Computed values

Crystal	Symmetry	Functional	Result
trigonal SnAgNaBr6	P312	hybrid DFT (HSE06)	calculated smallest direct band-gap energy Eg,dir 2.06 eV; calculated energy gap including spin-orbit interaction 1.75 eV; calculated min. direct gap (incl. SOC) 2.00 eV
rhombohedral KZn2BO3Br2	R32	r2SCAN + SOC	magnitude of the valence-band spin splitting 1 meV; spin splitting of the conduction band 0.00 meV
orthorhombic Ti3CN2	Immm	DFT (r2SCAN)	interband ε2 at 0.5 eV 35; interband ε2 at 0.75 eV 19; interband ε2 at 1 eV 8.3; interband ε2 at 1.25 eV 3.9; interband ε2 at 1.5 eV 2.8; interband ε2 at 2 eV 3.9
YFe2B2C	I4/mmm	DFT (r2SCAN)	average Bader volume of Y 13.2 Å³; average Bader volume of Fe 12.2 Å³; average Bader volume of B 8.1 Å³; average Bader volume of C 14.4 Å³